We ran optB86b-vdW on PbPt5 (Cmmm, #65) (remark: doubtful: it includes the strain energy of another functional's geometry) and found that its heat of formation is 0.00 eV/atom.

When Al3PtCu (P2/c, #13) ((2,2) superlattice) is calculated with PBEsol (remark: doubtful: the k-mesh, or the interpolation on it, may be too coarse), the DOS within ~0.4 eV of EF is 0.188 states/eV per atom.

We ran r2SCAN on ZnAlY6Mg4 (P2/c, #13) ((2,2) superlattice) and found that its calculated band gap is 0.00 eV.

When In3P2As (I-4m2) is calculated with TASK, the harmonic average of the effective mass of holes over crystal directions is 0.175 m_0.